Crystal & Symmetry & Case & Theory & Result \\
\hline
Ag2HgGeTe3Se & Cm & - & r²SCAN+rVV10 & G-modulus 12 GPa; Young modulus 32 GPa \\
Al$_2$CO & R$\bar{3}$m, #166 & - & DFT-r2SCAN & ε(0) 14 \\
ε-Bi$_2$O$_3$ & - & - & DFT-HSE06 & birefringence at 248 nm from the HSE06 band structure 0.237; 248 nm refractive index calculated with the HSE06 hybrid functional 2.77 \\
SrPtSn & Pnma & (210) surface & r²SCAN+rVV10 & surface formation energy 1.0 J m-2 \\
Mn$_3$SiN & I4/mcm, #140 & - & DFT-r2SCAN & enthalpy of formation -0.4 eV atom⁻¹ \\
Ba$_4$TiSn$_3$Si$_{12}$O$_{36}$ & P312, #149 & - & DFT-r2SCAN & Λ at κ$_{cum}$/κ$_L$ = 0.5 (r2SCAN phonon BTE, 300 K) 20.3 nm; four-phonon scattering rate of heat-carrying phonons normalized to their total rate at 300 K (Boltzmann equation, r2SCAN functional) 9.0 % \\
PbTi$_2$O$_6$(10$\bar{1}$) slab & C2/m, #12 & - & DFT-r2SCAN & ionization potential (IP) 7.3 eV \\
Y$_3$Th$_2$ & R$\bar{3}$m, #166 & - & optB86b-vdW & net magnetization 0.0 Bohr magnetons per atom \\